Simulation summary

Calculations on tetragonal Ba2 O1 Sc2 Sn2 (space group I4/mmm) with DFT (PBEsol) yield a bulk modulus K of 43 GPa.